Calculated properties

We ran HSE06 on an N vacancy decorated with 2 F atoms in the interfacial region of Si<sub>3</sub>N<sub>4</sub> on the polar faces of Al<sub>0.25</sub>Ga<sub>0.75</sub>N (1.4 Å into the Al0.25Ga0.75N from interface 1, the metal face, (0001), of Al0.25Ga0.75N against Si3N4) (remark: one site in one model; this method missed its lab check) and found that its isotropic Ga-69 hyperfine coupling of the atom with the most spin (charge state 0) is 1771.3 MHz. We ran LAK on r2SCAN geometries on an O vacancy with one H 4.1 Å away (charge 0; as H on metal; the missing O was bonded to 2 In, 1 Ga and 1 Zn; the metals nearest to the vacant site are In at 1.9 Å, In at 2.1 Å, Zn at 2.2 Å, Ga at 3.3 Å and Ga at 3.4 Å) in amorphous InGaZnO<sub>4</sub> (a-InGaZnO<sub>4</sub>) (remark: not checked against measurements; a learned potential made the glass; it may ionize in a larger cell; this form is never the stable one in HSE06) and found that its standard deviation of the whole ESR pattern from In, Ga and H hyperfine splittings is 375.9 mT, its standard deviation of the whole ESR pattern from In, Ga and H hyperfine splittings (without the nucleus that adds most) is 37.5 mT and its participation ratio of the spin (as a share of a cell of about 170 atoms) is 0.044. When an O atom (bonded to 3 In and 1 Zn at 2.08 to 2.19 Å) in a-InZnO (In:Zn = 2:1) (defect-free, quenched sample 5) is calculated with r2SCAN with semicore states (remark: such values missed their lab check; a learned potential made the glass), the quadrupole coupling C_Q of ¹⁷O is -3.45 MHz. We ran ωB97M-V//ωB97X-D3(BJ) on the gas-phase reaction WH(O)2Cl + H2 → WH2(O)2 + HCl (remark: this method missed its lab check on activation energies; the saddle lies below the separated products) and found that its activation enthalpy at 298 K (from separated reactants, singlet path) is 133.2 kJ/mol.